amorphous ZrF4, ligand transfer F* + SiCl2(CH3)2 → Cl* + SiFCl(CH3)2, which hands Cl to a top Zr atom (originally bonded to 6 F), 1.39 nm² cell by r2SCAN+rVV10 (remark: one site of one small amorphous model) => chlorine-zirconium distance in the transition-state geometry, for the bond that forms 2.47 Å, silicon-fluorine distance in the transition-state geometry, for the bond that forms 1.88 Å, interatomic Si-Cl distance in the activated complex (bond cleaved by the reaction) 2.59 Å, interatomic F-Zr distance in the activated complex (bond cleaved by the reaction) 2.09 Å, minimum possible magnitude of the TS imaginary frequency 130 1/cm